Computed values

1. Hf3Al7 [C2/m]: r2SCAN average partial charge on hafnium by Bader partitioning 0.70 e, average partial charge on aluminum by Bader partitioning -0.30 e
2. Co5PtS8 [F-43m, No. 216]: r2SCAN 450 nm reflectance 43 %, 550 nm reflectance 44 %, 633 nm reflectance 45 %, 650 nm reflectance 45 %
3. SiSeS [Cmmm, No. 65]: r²SCAN+rVV10 K/G 1.87, longitudinal sound velocity 3.25 km/s, transverse elastic wave velocity v_t 1.81 km/s, average acoustic velocity 2.02 km/s, Debye characteristic temperature 206 K, glass limit of κ_lat 0.45 W/(m K)
4. Ba4N2ICl [R-3m, No. 166]: r²SCAN+rVV10 5p-projected electron count per Ba site in the occupied bands 5.9, occupied Ba 5p band center relative to the valence band maximum -12.65 eV, 2p-projected electron count per N site in the occupied bands 4.8, occupied N 2p band center relative to the valence band maximum -0.50 eV, 5p-projected electron count per I site in the occupied bands 5.7, occupied I 5p band center relative to the valence band maximum -3.32 eV
5. TlGeClF2 [P21/m, No. 11]: r²SCAN with spin–orbit coupling valence-band spin splitting 0.00 meV, linear spin-splitting coefficient for holes 0.00 eV Å, spin-orbit-induced spin splitting in the conduction band 0.00 meV, CB spin-splitting coefficient α 0.00 eV Å
6. orthorhombic TmVO3: r²SCAN+U (remark: 4f levels left out) calculated bandgap 1.4 eV
7. RaLaCoIrO6 [P1, No. 1]: HSE06 highest Co on-site moment magnitude within atom-centered spheres 2.62 Bohr magnetons, highest Ir on-site moment magnitude within atom-centered spheres 0.86 Bohr magnetons, highest O on-site moment magnitude within atom-centered spheres 0.16 Bohr magnetons
8. CrPd2Au [P4/mmm, No. 123]: r2SCAN calculated bandgap 0.0 eV